Within DFT-r2SCAN, rhombohedral Al$_{8}$P$_{7}$As [R3m, #160] is found to have a hole effective mass m$_{h}$* harmonically averaged over directions of 0.436 m₀.
Within DFT-HSE06, rhombohedral HgGeF$_{6}$ [R$\bar{3}$, #148] (remark: doubtful) is found to have a hole effective mass m$_{h}$* harmonically averaged over directions of 2.597 m₀.
Within vdW-DF3-opt1, HfTeHBr [R3m] is found to have a hole effective mass m$_{h}$* harmonically averaged over directions of 0.712 m₀.
tetragonal GaIn$_{4}$P$_{2}$As$_{3}$ [I$\bar{4}$m2, #119] was studied in DFT-r2SCAN, where its hole effective mass m$_{h}$* harmonically averaged over directions equals 0.092 m₀.
Within DFT-r2SCAN, orthorhombic Zr$_{2}$SnGeO$_{8}$ [Cmmm, #65] is found to have a hole effective mass m$_{h}$* harmonically averaged over directions of 1.779 m₀, a G$_{VRH}$ of 107.5 GPa, a modulus of elasticity (Hill average) of 277.0 GPa, a Poisson's ratio from the Hill-averaged bulk and shear moduli of 0.288 and a polycrystalline P-wave velocity of 7.849 km s⁻¹.
Tl2Cu6Se3S [Cm] was studied in DFT-HSE06, where its hole effective mass m$_{h}$* harmonically averaged over directions equals 0.430 m₀.
trigonal SnSb$_{4}$Se$_{7}$ [P$\bar{3}$m1, #164] was studied in TASK, where its hole effective mass m$_{h}$* harmonically averaged over directions equals 0.265 m₀.
orthorhombic Sc$_{5}$AlN$_{6}$ [Cmmm, #65] was studied in DFT-r2SCAN, where its hole effective mass m$_{h}$* harmonically averaged over directions equals 0.348 m₀.
Within vdW-DF3-opt1, Be2Zn4S2TeSe3 [C2] is found to have a hole effective mass m$_{h}$* harmonically averaged over directions of 0.309 m₀.
Within rVV10, triclinic Y$_{2}$Cl$_{2}$IBr$_{3}$ [P1, #1] (remark: doubtful) is found to have a hole effective mass m$_{h}$* harmonically averaged over directions of 1.518 m₀.
rhombohedral HgAl$_{4}$As$_{4}$Se [R3m, #160] was studied in DFT-r2SCAN, where its hole effective mass m$_{h}$* harmonically averaged over directions equals 0.322 m₀.
Ba4H4At3I [I4mm] was studied in TASK, where its hole effective mass m$_{h}$* harmonically averaged over directions equals 0.686 m₀.
Within PBEsol+D3, monoclinic NaSr$_{2}$LaTe$_{4}$ [P2/m, #10] is found to have a hole effective mass m$_{h}$* harmonically averaged over directions of 0.452 m₀.
YLu3O8 [Cm] was studied in DFT-PBEsol (remark: doubtful), where its hole effective mass m$_{h}$* harmonically averaged over directions equals 1.966 m₀.
TlNaCdSnS4 [I-4] was studied in DFT-PBEsol, where its hole effective mass m$_{h}$* harmonically averaged over directions equals 1.406 m₀, its G$_{VRH}$ equals 8.34 GPa, its modulus of elasticity (Hill average) equals 22.81 GPa, its elastic constant C$_{11}$ equals 68.04 GPa and its elastic constant C$_{12}$ equals 32.66 GPa.
trigonal InAl$_{2}$P$_{2}$As [P3m1, #156] was studied in DFT-PBEsol, where its hole effective mass m$_{h}$* harmonically averaged over directions equals 0.246 m₀, its G$_{VRH}$ equals 38.24 GPa, its modulus of elasticity (Hill average) equals 98.01 GPa, its elastic constant C$_{11}$ equals 133.2 GPa and its elastic constant C$_{12}$ equals 49.46 GPa.
rhombohedral Ga$_{3}$AlN$_{3}$P [R3m, #160] was studied in HLE17, where its hole effective mass m$_{h}$* harmonically averaged over directions equals 0.378 m₀.
Within TASK, Cs6B2AsP3 [P1] (remark: doubtful) is found to have a hole effective mass m$_{h}$* harmonically averaged over directions of 2.525 m₀.
triclinic CdHg$_{3}$H$_{4}$Br$_{4}$ [P1, #1] was studied in DFT-r2SCAN (remark: doubtful), where its hole effective mass m$_{h}$* harmonically averaged over directions equals 5.099 m₀.
Within DFT-PBEsol, cubic Ba$_{3}$GeO$_{5}$ [P$\bar{4}$3m, #215] (remark: doubtful) is found to have a hole effective mass m$_{h}$* harmonically averaged over directions of 1.002 m₀.
tetragonal HgZnSi$_{2}$P$_{4}$ [I$\bar{4}$, #82] was studied in DFT-PBEsol, where its hole effective mass m$_{h}$* harmonically averaged over directions equals 0.274 m₀, its G$_{VRH}$ equals 48.54 GPa, its modulus of elasticity (Hill average) equals 123.2 GPa, its elastic constant C$_{11}$ equals 133.9 GPa and its elastic constant C$_{12}$ equals 64.35 GPa.
BaAg2SiSe4 [I222] was studied in PBEsol+D3 (remark: doubtful: the gap is so narrow that the bands may be inverted), where its hole effective mass m$_{h}$* harmonically averaged over directions equals 0.363 m₀.
tetragonal CaZnPb$_{2}$As$_{4}$ [I$\bar{4}$, #82] was studied in AK13, where its hole effective mass m$_{h}$* harmonically averaged over directions equals 0.300 m₀.
orthorhombic Bi$_{2}$OTe$_{2}$ [Cmc2$_{1}$, #36] was studied in DFT-r2SCAN (remark: doubtful), where its hole effective mass m$_{h}$* harmonically averaged over directions equals 0.646 m₀.
rhombohedral Mg$_{2}$ScTaO$_{6}$ [R3, #146] was studied in LMBJ (remark: doubtful), where its hole effective mass m$_{h}$* harmonically averaged over directions equals 2.795 m₀.
Within DFT-r2SCAN, Pb3MgS4 [Amm2] is found to have a hole effective mass m$_{h}$* harmonically averaged over directions of 0.277 m₀.
CsNbBr6 [R-3m] was studied in DFT-r2SCAN (remark: doubtful), where its hole effective mass m$_{h}$* harmonically averaged over directions equals 1.856 m₀.
Within GLLB-SC, hexagonal BaMg$_{3}$S$_{4}$ [P6$_{3}$/mmc, #194] is found to have a hole effective mass m$_{h}$* harmonically averaged over directions of 0.567 m₀.
Within HISS, trigonal SrCrF$_{6}$ [P312, #149] is found to have a hole effective mass m$_{h}$* harmonically averaged over directions of 5.099 m₀ and a maximum spin magnetic moment on a single atom of 1.730 Bohr magnetons.
Within DFT-r2SCAN, Mg2Cd2Te3S [Cm] is found to have a hole effective mass m$_{h}$* harmonically averaged over directions of 0.391 m₀, a highest Γ-point phonon frequency of the simulation cell of 330.5 cm^-1 and an alloy formation enthalpy from the Cm parent compounds MgCdS$_{2}$ and MgCdTe$_{2}$ of 11.76 meV atom⁻¹.
Within TASK, monoclinic Na$_{2}$Li$_{2}$SnO$_{4}$ [C2/m, #12] (remark: doubtful) is found to have a hole effective mass m$_{h}$* harmonically averaged over directions of 2.251 m₀.
rhombohedral Hg$_{2}$Mg$_{3}$S$_{4}$Se [R3m, #160] was studied in r2SCAN+D4, where its hole effective mass m$_{h}$* harmonically averaged over directions equals 0.318 m₀.